We ran r2SCAN on Zn in an interstitial position (Znᵢ) in beta-silicon nitride (charge state q = 0) and found that its interatomic separation r(Zn-N) for the 3 N atoms closest to Zn is 2.56 Å and its interatomic separation r(Zn-Si) for the 3 Si atoms closest to Zn is 2.71 Å.